rhombohedral Al₄C₃, +2.25% [0001] uniaxial strain, lateral dimensions fixed by PET-OMat-S (machine-learned potential) => energy relative to the unstrained structure 6.066 meV/atom, axial stress under uniaxial loading (tensile positive) 7.256 GPa
fcc Ag by DFT-r2SCAN => room-temperature resistivity 1.8 μΩ cm; vs experimental value: resistivity = 1.6 μΩ cm (300 K)